Simulation summary

ZnO(10-10) surface, film 5.6 angstroms in thickness by PBE => electron affinity 4.47 eV [lab value: electron affinity 4.6 eV (single crystal, (10-10) face, sputtered and annealed, extrapolated to time zero after annealing, ARUPS)]
Al4Zr3C6 (R-3m, rhombohedral), P on the C site (next to 6 Zr), 4.17% P doping by r2SCAN => DOS near EF (about ±0.4 eV) 0.131 states/eV per atom